crystal  system  functional  remark  result
bare Ir(111) slab  Br atom (in Br2Si; bonded to Si) of reacted SiBr4 (split into Br2Si (on Ir) and 2 × Br (on Ir)), adsorbate coverage of 0.98 per nm²  r²SCAN+rVV10  other products may be lower  bond length Br-Si 2.21 Å; height above the adsorbate-free surface's top heavy atom 3.7 Å
clean RuAl(110) slab  Br atom (bonded to Si; one of 2 alike) of intact adsorbed SiBr4, adsorbate coverage of 1.00 per nm²  r²SCAN+rVV10  at best metastable, as a reacted form is lower  bond length Br-Si 2.20 Å; height above the adsorbate-free surface's top heavy atom 5.8 Å
bare NiAl(110)  Br atom (in Br3Si; bonded to Si, and to Al of the surface) of reacted SiBr4 (split into Br3Si (on Al and Ni) and Br (on Al and Ni)), coverage 1.08 per nm²  r²SCAN+rVV10  other products may be lower  bond length Br-Si 2.34 Å; bond length Br-Al (to the surface) 2.80 Å; height above the adsorbate-free surface's top heavy atom 2.9 Å